Calculated properties

| formula | case | theory | remark | result |
|---|---|---|---|---|
| reaction SiHCl2* → SiCl2* + H* on Si-terminated ZrSi2(021) (axes c < a < b) | - | optB88-vdW//rev-vdW-DF2 | not checked against measurements | reaction energy relative to isolated adsorbed species, without coadsorbate interactions -0.30 eV |
| bare copper(111) | reaction SiH3(NiPr2) → C6H16NSi* + H* (by C-H scission; SiH3(NiPr2) = (diisopropylamino)silane), 0.88 nm² supercell | RPBE//r²SCAN+rVV10 | not checked against measurements | final-state energy with products adsorbed, relative to reactants at infinite separation 1.73 eV |
| the reaction Hf(cyclo[CCHCHCHCH])* → Hf* + cyclo[CCHCHCHCH]* on Si-terminated HfSi(210) (axes b < c < a) | - | RPBE//rev-vdW-DF2 | this method puts whole depositions too far uphill | reaction energy relative to isolated adsorbed species, without coadsorbate interactions 1.25 eV |
| dissociation of cyclo[C(CHCH2)CHCHCHCH]* into cyclo[C(CHCH2)CCHCHCH]* and H* on the Si-terminated IrSi(011) surface (axes b < a < c) | - | rev-vdW-DF2 | not checked against measurements | reaction energy relative to isolated adsorbed species, without coadsorbate interactions 0.02 eV |
| hydroxylated w-ZnO(0001) with 5.6 bridging OH nm⁻² | reaction HfCl4 → HfCl3* + Cl*, 1.08 nm² supercell | r²SCAN+rVV10 | not checked against measurements; the polar slab has an unscreened field | final-state energy with products adsorbed, relative to reactants at infinite separation -3.53 eV |
| amorphous Si3N4, surface groups: 4.3 NH2/nm² + 4.3 NH/nm² | reaction N-H* + Mo(C6H6)2 → N-Mo(C6H6)(C6H6·H)*, 1.16 nm² supercell | r²SCAN+rVV10 | not checked against measurements; a structure isn't fully relaxed; its edge-sharing tetrahedra may be unusually reactive; one patch of a glass that a learned potential made; the slab has a lower form | final-state energy with products adsorbed, relative to reactants at infinite separation 0.22 eV |
| amorphous-phase Nb2O5 | reaction Nb-O + H2O → Nb-OH + H-O of one molecule with one Nb-O bond, a single typical 2.05 Å bond between the attacked Nb (bound to 7 O) and the leaving O (bound to 2 Nb, bond angle 110°) | r²SCAN+rVV10 | this method missed its lab check on reaction energies; a learned potential made the glass; other bonds change too; the search is unsure in glasses with a metal; the attacked bond doesn't fully break | reaction energy relative to the gas-phase molecule and the pristine glass (negative = exothermic) -0.39 eV |
| amorphous-phase Hf2Si2O5N2 | reaction Hf-O + HF → Hf-F + H-O of one molecule with one Hf-O bond, for one 2.04 Å bond between the attacked Hf (bound to 2 N, 3 O) and the leaving O (bound to 3 Hf, at 100° and 143° to the bond), selected for a low-energy transition state | r²SCAN+rVV10 | this method missed its lab check on reaction energies; a learned potential made the glass; the search is unsure in glasses with a metal; the attacked bond doesn't fully break | reaction energy relative to the gas-phase molecule and the pristine glass (negative = exothermic) -1.12 eV |
| bare Ru(0001) | reaction HexSH → C6H13S* + H* (by S-H scission; HexSH = hexanethiol), 1.01 nm² cell | rev-vdW-DF2//r²SCAN+rVV10 | not checked against measurements | final-state energy with products adsorbed, relative to reactants at infinite separation -3.32 eV |
| dissociation of adsorbed AlH(N(CH3)3) into adsorbed AlH and adsorbed N(CH3)3 on Rh(111) | - | RPBE//rev-vdW-DF2 | this method puts whole depositions too far uphill | reaction energy relative to isolated adsorbed species, without coadsorbate interactions 0.82 eV |
| the reaction cyclo[CH2CH2CH2CHCH]* → cyclo[CH2CH2CHCHCH]* + H* on Si-terminated C54-TiSi2(111) | - | RPBE//rev-vdW-DF2 | not checked against measurements | reaction energy relative to isolated adsorbed species, without coadsorbate interactions 0.37 eV |
| dissociation of adsorbed AlH(CH3)2Cl into adsorbed Al(CH3)2Cl and H on the Al/Ir-terminated IrAl(110) surface | - | r²SCAN+rVV10//rev-vdW-DF2 | this method puts whole depositions too far uphill; a bond is so stretched that an adsorbate may be little more than its pieces | reaction energy relative to isolated adsorbed species, without coadsorbate interactions -0.03 eV |
| the reaction CH2NH* → CH2N* + H* on Mo/Si-terminated tetragonal MoSi2(110) | - | r²SCAN+rVV10//rev-vdW-DF2 | not checked against measurements | reaction energy relative to isolated adsorbed species, without coadsorbate interactions 0.10 eV |
| bare molybdenum(110) | reaction C4H10N* → C4H9N + H* at a full inhibitor layer of butylamine (bound by BuNH2 → C4H10N* + ½ H2; 5.9 per nm²), 1.54 nm² supercell | rev-vdW-DF2//r²SCAN+rVV10 | r2SCAN+rVV10 missed its lab check on layers' densities and losses | ΔE_rxn (adsorbed products) -0.20 eV; ΔE_rxn (separated products) 1.77 eV; by-product desorption energy 1.96 eV |
| the reaction SiF3CH3* → CH3* + SiF3* on Ir(111) | - | rev-vdW-DF2 | not checked against measurements | reaction energy relative to isolated adsorbed species, without coadsorbate interactions -0.74 eV |
| Al(CH3)2Cl2* + Rh(CO)2* → Rh(CH3)(CO)2* + Al(CH3)Cl2* on RhAl(110) (Al/Rh termination) | - | optB88-vdW//rev-vdW-DF2 | this method puts whole depositions too far uphill | reaction energy relative to isolated adsorbed species, without coadsorbate interactions -0.03 eV |
| reaction Al(C2H5)(acac)* → Al(C2H5)* + acac* on Al-terminated θ-CuAl2(001) | acac: acetylacetonate | r²SCAN+rVV10//rev-vdW-DF2 | this method puts whole depositions too far uphill; the surface itself rearranges | reaction energy relative to isolated adsorbed species, without coadsorbate interactions 0.51 eV |
| bare tungsten(110) | reaction HfCl4 → HfCl3* + Cl* at a full inhibitor layer of trimethylamine (bound by NMe3 → C3H8N* + ½ H2; 3.4 per nm²), 1.48 nm² supercell | rev-vdW-DF2//r²SCAN+rVV10 | not checked against measurements; the inhibitors move aside, over an unknown barrier | final-state energy with products adsorbed, relative to reactants at infinite separation -0.79 eV |
| hydroxylated rutile SnO2(110), with 4.7 terminal OH and 4.7 bridging OH per nm² | reaction O-Sn(NMe2)3* → O-SnH(NMe2)2* + MeN=CH2 (β-hydride elimination; following O-H* + Sn(NMe2)4 → O-Sn(NMe2)3* + HNMe2; the grafted Sn is bonded to one O and one OH of the surface), 1.29 nm² cell | RPBE//r²SCAN+rVV10 | not checked against measurements; other bonds change too; sensitive to the slab's thickness | reaction energy ΔEr to the isolated products 0.30 eV; surface reaction energy excluding product desorption 0.46 eV; product desorption energy -0.16 eV |
| amorphous HfO2 surface with an OH density of 6.7 nm⁻² | reaction C6H11* + H2 → C6H12 + H* at a full inhibitor layer of 3-hexyne (bound by hexyne + H* → C6H11*; 2.5 per nm²), 1.19 nm² supercell | rev-vdW-DF2//r²SCAN+rVV10 | r2SCAN+rVV10 missed its lab check on layers' densities and losses; one patch of a glass that a learned potential made | reaction energy from the separated reactants to the separated products -0.28 eV |
| Al(C2H5)3(ads) → Al(C2H5)2(ads) + C2H5(ads) on RuAl(100) with Al termination | - | RPBE//rev-vdW-DF2 | this method puts whole depositions too far uphill | reaction energy relative to isolated adsorbed species, without coadsorbate interactions 0.01 eV |
| dissociation of adsorbed SiBrI3 into SiI3* and Br* on Si-terminated NbSi2(10-12) | - | RPBE//rev-vdW-DF2 | not checked against measurements | reaction energy relative to isolated adsorbed species, without coadsorbate interactions -1.22 eV |
| H/GaN(0001) (adsorbed H outside the reacting site, 1 Si atom in the nearest like top-layer site not bonded to it) | reaction CH3* + H* → CH4(g) (recombinative desorption) at two neighbouring top atoms (Ga-CH3 and Ga-H), H on 3 of every 4 surface atoms, 1.05 nm² slab cell | rev-vdW-DF2//r²SCAN+rVV10 | not checked against measurements | surface reaction energy excluding product desorption 1.89 eV |
| surface reaction Al(N(CH3)2)(Cp)(ads) → Al(Cp)(ads) + N(CH3)2(ads) on Al3Sc(111) with Al/Sc termination | - | optB88-vdW//rev-vdW-DF2 | this method puts whole depositions too far uphill | reaction energy relative to isolated adsorbed species, without coadsorbate interactions 0.33 eV |
| the reaction Al(N(CH3)2)Br* → AlBr* + N(CH3)2* on Al-terminated Al3Ta(110) | - | RPBE//rev-vdW-DF2 | this method puts whole depositions too far uphill; the surface itself rearranges | reaction energy relative to isolated adsorbed species, without coadsorbate interactions 0.63 eV |
| bare TiN(100) | reaction Ru(chd)(CO)3 → C9H7O3Ru* + H* (by C-H scission, on the surface's metal atoms; Ru(chd)(CO)3 = tricarbonyl(1,3-cyclohexadiene)ruthenium), 1.16 nm² cell | rev-vdW-DF2//r²SCAN+rVV10 | not checked against measurements | ΔE_rxn (separated reactants → adsorbed products, surface annealed) -0.69 eV |
| reaction Mo((CH3)3CN)(NH3)* → Mo((CH3)3CNH)(NH2)* on Mo/N-terminated β-Mo2N(001) | - | rev-vdW-DF2 | this method puts whole depositions too far uphill; the program warned about an electronic state | reaction energy relative to isolated adsorbed species, without coadsorbate interactions -0.94 eV |
| otherwise H-passivated Si(110) surface | reaction SiH3* → SiH* + H2(g) (elimination from an adsorbed fragment; the group's H leaves with one of its own H atoms) at two bonded surface atoms (Si-SiH3 and Si-H), 1.25 nm² surface cell | ωB97M-V//r²SCAN+rVV10 | not checked against measurements | reaction energy ΔEr to the isolated products 2.25 eV; surface reaction energy excluding product desorption 2.11 eV; product desorption energy 0.14 eV |
| dissociation of adsorbed cyclo[C(CH2CH3)(SiI)CHCHCHCH] into adsorbed EtCp and SiI on the Si-terminated (111) surface of NiSi2 | - | rev-vdW-DF2 | not checked against measurements | reaction energy relative to isolated adsorbed species, without coadsorbate interactions 0.13 eV |
| amorphous SiO2 surface with an OH density of 4.1 nm⁻² | reaction [C2H2N3]* + HfCp(NMe2)3 → NMe2* + [C2H2N3]Hf(C5H5)(NMe2)2 (HfCp(NMe2)3 = (cyclopentadienyl)tris(dimethylamido)hafnium) at a full inhibitor layer of 1,2,4-triazole (bound by triazole + OH* → C2H2N3* + H2O; 3.4 per nm²), less one molecule per cell,, 1.45 nm² supercell | rev-vdW-DF2//r²SCAN+rVV10 | not checked against measurements; one patch of a glass that a learned potential made; the slab has a lower form | reaction energy from the separated reactants to the separated products -0.70 eV |
| chain-breaking step C6* → CCCC* + C2* on the Al-terminated Al3Ti(110) slab | chain-C6: a chain of bare carbon atoms | RPBE//rev-vdW-DF2 | not checked against measurements | reaction energy relative to isolated adsorbed species, without coadsorbate interactions 0.48 eV |
| buckled-dimer p(2×2) phase of the clean Si0.5Ge0.5 (100) face | reaction GeCl4 → GeCl3* + Cl*, 1.22 nm² supercell | r²SCAN+rVV10 | not checked against measurements; one random arrangement of the alloy | ΔE_rxn (separated reactants → adsorbed products, surface annealed) -3.09 eV |